Simulation summary

rhombohedral hafnium tantalum tungsten carbide (HfTa2WC4) (space group R3m) by MACE-MPA-0 (machine-learned potential) -> VRH shear modulus G 197.8 GPa, modulus of elasticity (Hill average) 501.4 GPa, elastic modulus C11 611.0 GPa, elastic modulus C12 218.2 GPa, elastic modulus C13 249.9 GPa, elastic modulus C33 578.9 GPa
LiAu6Cd (space group P4/mmm) by SevenNet-0 (machine-learned potential) -> VRH shear modulus G 7.75 GPa, modulus of elasticity (Hill average) 22.67 GPa, elastic modulus C11 123.5 GPa, elastic modulus C12 99.94 GPa, elastic modulus C13 95.55 GPa, elastic modulus C33 109.4 GPa
VW2CN2 (space group P3m1) by PET-MAD-S 1.6 (machine-learned potential) -> VRH shear modulus G 181.7 GPa, modulus of elasticity (Hill average) 454.5 GPa, elastic modulus C11 528.6 GPa, elastic modulus C12 180.6 GPa, elastic modulus C13 157.3 GPa, elastic modulus C33 704.7 GPa
CuAu-ordered InGaP2 (space group P-4m2) by PET-OMat-S (machine-learned potential) -> VRH shear modulus G 37.68 GPa, modulus of elasticity (Hill average) 95.21 GPa, elastic modulus C11 123.4 GPa, elastic modulus C12 27.54 GPa, elastic modulus C13 49.47 GPa, elastic modulus C33 103.8 GPa
monoclinic In2Al2SbAs3 (space group Pm) by DFT-LDA -> VRH shear modulus G 31.42 GPa, modulus of elasticity (Hill average) 80.69 GPa, Poisson's ratio νH in the Hill approximation 0.284, estimated Vickers hardness (empirical correlation) 4.744 GPa, longitudinal sound speed in the polycrystalline material 4.582 km/s
orthorhombic zirconium titanium nitride (ZrTi2N3) (space group Cmmm) by PET-OMat-S (machine-learned potential) -> VRH shear modulus G 138.0 GPa, modulus of elasticity (Hill average) 348.8 GPa, highest Gamma-point phonon wavenumber of the calculated cell 622.6 1/cm, energy relative to the I4/mmm ordering 7.931 meV per atom, Poisson's ratio νH in the Hill approximation 0.264, longitudinal sound speed in the polycrystalline material 8.486 km/s
monoclinic In3Ga2As2Sb3 (space group Cm) by SevenNet-l3i5 (machine-learned potential) -> VRH shear modulus G 17.35 GPa, modulus of elasticity (Hill average) 45.76 GPa, Poisson's ratio νH in the Hill approximation 0.319, estimated Vickers hardness (empirical correlation) 2.620 GPa, longitudinal sound speed in the polycrystalline material 3.489 km/s, transverse acoustic velocity vT in polycrystalline form 1.800 km/s
HfSiC2 (space group P3m1) by PET-OMAD-S (machine-learned potential) -> VRH shear modulus G 55.33 GPa, modulus of elasticity (Hill average) 149.7 GPa, elastic modulus C11 293.3 GPa, elastic modulus C12 99.72 GPa, elastic modulus C13 97.69 GPa, elastic modulus C33 346.9 GPa
cubic CaSiO3 perovskite (space group Pm-3m) by DFT (PBE) -> VRH shear modulus G 149.6 GPa, modulus of elasticity (Hill average) 364.3 GPa, elastic modulus C11 340.9 GPa, elastic modulus C12 152.1 GPa, elastic modulus C44 203.6 GPa
cubic In4PN3 (space group P-43m) by GFN1-xTB (tight binding) -> VRH shear modulus G 24.38 GPa, modulus of elasticity (Hill average) 65.77 GPa, elastic modulus C11 100.2 GPa, elastic modulus C12 58.74 GPa, elastic modulus C44 27.15 GPa, Poisson's ratio νH in the Hill approximation 0.349
hexagonal diamond Si (space group P63/mmc) by DFT (PBEsol) -> VRH shear modulus G 60.29 GPa, modulus of elasticity (Hill average) 148.9 GPa, elastic modulus C11 184.8 GPa, elastic modulus C12 54.02 GPa, elastic modulus C13 38.96 GPa [experiment: Si (Fd-3m): shear modulus 66.6 GPa (isotropic aggregate from single-crystal data), Young's modulus 163 GPa (single crystal, listed for {111} crack plane)]
AlInGa2O6 (space group Cm) by MACE-MPA-0 (machine-learned potential) -> VRH shear modulus G 46.32 GPa, modulus of elasticity (Hill average) 124.9 GPa, Poisson's ratio νH in the Hill approximation 0.349, longitudinal sound speed in the polycrystalline material 6.021 km/s, transverse acoustic velocity vT in polycrystalline form 2.903 km/s, elastic Debye temperature θD 431.7 K